formula  space group  case  theory  remark  result
AlN in the flat-layer P6_3/mmc-type hexagonal structure (planarity imposed), cation sites 6.25% occupied by Si and 2.08% vacant for charge neutrality  -  clamped to the wurtzite phase's (0001) plane at -3% biaxial strain, one quasi-random Al44Si3N48 cell  r2SCAN  not checked against measurements  a-axis lattice parameter 3.005 angstrom; c lattice parameter 4.720 angstrom
molybdenum silicide (Mo₃Si)  Pm3̄n  dissolved Y, rich limits set by the pure elements or spontaneous vacancies, ignoring other compounds  optB86b-vdW on r²SCAN geometries  the same calculation in r2SCAN missed its lab check  equilibrium activation energy Q for diffusion via Mo vacancies in the Mo-rich limit, measured from its lowest-energy site 4.74 eV; Q (V_Mo mechanism, equilibrium, Si-rich, from the most stable site) 4.33 eV
4H-SiC  P6₃mc  Ga–As complex (Ga(Si)–As(Si)), 4H polytype, charge 0, on the Si site with 4 C at 1.88 to 1.89 Å and the Si site with 4 C at 1.89 to 1.90 Å, atom: Ga with 4 C at 1.99 to 2.01 Å, part of the defect  r²SCAN ΔSCF  such values missed their lab check, which had only other elements  Ga 2p core-level shift with respect to Ga_Si in the -1 charge state 0.44 eV; initial-state contribution to the Ga 2p core-level shift relative to substitutional Ga on the Si site in charge state -1 0.44 eV; final-state component of the Ga 2p CLS (vs. Ga_Si with q = -1) 0.00 eV
amorphous SiO₂ slab with an areal density of 4.1 OH per nm²  -  etch step (*O)3SiF + HF(g) → (*O)2SiF2 + *OH (HF breaking the Si-O back bond), at a site where one Si atom starts bonded to F at 1.58, O at 1.60, O at 1.61, O at 1.63 Å, 1.45 nm² cell  transition-state theory on ωB97M-V//r²SCAN+rVV10 with a CCSD(T) cluster correction  r2SCAN+rVV10 missed its lab check on barriers; one patch of a glass that a learned potential made; one site of one small amorphous model; the reference surface relaxed to a lower form; the surface is metastable, as it has a lower form  log10 k (k in s⁻¹) at 25 °C, starting from the adsorbed state -11.6; log10 k (k in s⁻¹) at 250 °C, starting from the adsorbed state -1.1; log10 k (k in s⁻¹) at 600 °C, starting from the adsorbed state 4.4
the reaction Ni(tmeda)Cl2* + Zn* → Ni(tmeda)Cl* + ZnCl* on Ni(111)  -  tmeda: tetramethylethylenediamine  r²SCAN+rVV10//rev-vdW-DF2  this method puts whole depositions too far uphill  surface reaction energy ΔE, each adsorbate in its own cell -0.82 eV
the reaction Ni(CH2CHCH2)2* + H* → Ni(CH2CHCH2)* + CH3CHCH2* on Ni-terminated δ-Ni2Si(100) (axes b < a < c) precovered with 7.6 H per nm²  -  1.05 nm² cell  harmonic transition-state theory on r²SCAN+rVV10//rev-vdW-DF2  the same calculation in rev-vdW-DF2 missed its lab check on clean surfaces' barriers; the layer rearranges into a higher form than its reference, and a lower one may exist; may be too fast, as any rise to the separated fragments isn't counted  log10(k_f/s⁻¹) at 200 °C, per site at unit coverages 7.4; log10(k_f/s⁻¹) at 300 °C, per site at unit coverages 8.3; log10(k_f/s⁻¹) at 400 °C, per site at unit coverages 8.9
gaseous Ga2(C2H6NO)2(Et)4 in the saturated vapor over solid Ga2(C2H6NO)2(Et)4 (C2H6NO has SMILES NCC[O-])  -  molecular crystal, space group P21/c, 2 formula units per primitive cell, hypothetical packing copied from the Al analogue  r²SCAN+rVV10//rev-vdW-DF2  the same calculation in rev-vdW-DF2 missed its lab check on differences between like compounds; melting and decomposition are ignored; the molecule's bonding changes as it leaves the crystal  molar fraction at a saturation vapour pressure of 1 Torr 0.75
uncovered (110) face of copper  -  band of the symmetric Cu-N stretch of N bonded to two C and two Cu (mixed with the motion of the slab's own bonds; one mode per cell) at the reacting site after the step SiMe3(NMe2) → SiMe3* + NMe2*, 1.1 nm² cell  rev-vdW-DF2  the product may have lower forms  average length of the stretching bonds 1.984 angstrom
Al(CH₃)₂Cl* → Al(CH₃)₂* + Cl* on the Al-terminated RuAl(100) surface with 2.5 acac/nm² preadsorbed  -  1.61 nm² cell, acac: acetylacetonate  optB88-vdW//rev-vdW-DF2  the same calculation in rev-vdW-DF2 missed its lab check on clean surfaces' barriers; the saddle has no imaginary mode on a rigid slab; any barrier to entering the layer is left out  transition-state level on the energy profile, with the gas-phase reactant as zero -0.90 eV
gallium aluminum arsenide (Ga₇AlAs₈)  F4̄3m  Ga-site Ta (Ta(Ga)), an ordered alloy, on the 4a site with 4 As neighbours at a mean 2.46 Å  r²SCAN with HSE06 band edges  spin-orbit coupling matters here, and is left out; less sure for a partly filled d or f shell; a charge may not be stable  (+2/+1) CTL above the VBM 0.24 eV; (+2/+1) CTL below the CBM 1.25 eV
magnesium zinc selenide (MgZn₇Se₈)  F4̄3m  Zn-site La (La(Zn)), an ordered alloy, on the 4b site with 4 Se neighbours at a mean 2.47 Å, in the growth that favours it most, with chemical potentials relative to the elements of -3.31 eV for La and -0.01 eV for Zn  r²SCAN with HSE06 band edges  not converged with the cell's size; not checked against measurements  defect formation energy at the valence band maximum (q = +1) 0.17 eV; defect formation energy at the valence band maximum (q = -1) 5.82 eV; formation energy with the Fermi level at midgap 1.42 eV
SiH₃Cl(ads) → SiH₃(ads) + Cl(ads) on NiSi₂(111) (Si termination, Ni precoverage 15.6 nm⁻²)  -  1.15 nm² cell  harmonic transition-state theory on rev-vdW-DF2  this method missed its lab check on clean surfaces' barriers  log10 of the forward rate constant in s⁻¹ at 200 °C 9.4; log10 of the forward rate constant in s⁻¹ at 300 °C 10.0; log10 of the forward rate constant in s⁻¹ at 400 °C 10.4; log10 k_b (s⁻¹ per site, unit coverages) at 300 °C 8.5; reactive sticking coefficient at 300 °C (log10) 0.0